crystal	space group	case	expt.	theory	remark	result
hafnium titanium boride (HfTiB<sub>4</sub>)	P6/mmm	vanadium atom occupying a Ti lattice site, substituted fraction x = 1/4	-	LAK	-	N(E) within ~0.4 eV of E<sub>F</sub> 0.175 states/eV per atom
BN	-	(110)-oriented film, thickness ≈ 8 Å, Al substituted for the outermost B	-	r²SCAN	-	valence band maximum below the vacuum level 2.82 eV
Ag2CuIn	P3m1	(11-20) surface, 8.9 Å film	-	r²SCAN	doubtful: it includes the strain energy of another functional's geometry	surface energy 0.59 J m-2
Bi<sub>2</sub>TeI	R-3m	-	-	r²SCAN+D3(BJ)	-	calculated highest occupied to lowest unoccupied eigenvalue gap 0.133 eV
(11-20) ferroelectric LiNbO<sub>3</sub> surface	-	10.3-Å-thick slab	-	SevenNet-l3i5 (machine-learned potential)	-	surface energy 0.91 J m-2
Mn-Co compound MnCo<sub>2</sub>	P-3m1	(0001) surface, 17.9-Å-thick slab	-	GGA-PBEsol	doubtful	DOS at the Fermi level 1.664 states/eV per atom
(11-20) In<sub>2</sub>Al<sub>3</sub>P<sub>4</sub>As surface	R3m	6.0-Å-thick slab	-	LDA	-	calculated E<sub>g</sub>^dir 0.515 eV
tantalum vanadium nitride (TaVN<sub>2</sub>)	P-6	-	-	PET-MAD-S 1.6 (machine-learned potential)	-	atomic volume 10.5 Å³/atom
sodium antimonide (NaSb)	P2<sub>1</sub>/c	neutral O at an interstitial site, Sb-rich environment, 32 atoms per supercell	-	r²SCAN	-	energy of formation -2.19 eV
goethite (HFeO2)	Pnma	neutral H interstitial, 32-atom cell	-	PBE+U	-	M<sub>tot</sub> per cell 1 Bohr magnetons; highest spin magnetic moment among all atomic sites 3.819 Bohr magnetons
strontium copper antimonide (SrCu<sub>2</sub>Sb<sub>2</sub>)	P4/nmm	-	-	LDA	-	N(E) within ~0.4 eV of E<sub>F</sub> 0.285 states/eV per atom
(1 1 1) bcc Fe surface	-	4.8-Å-thick slab	Fe (Im-3m): mean surface energy = 2.17 J/m²	GGA-PBEsol	-	surface energy 3.21 J m-2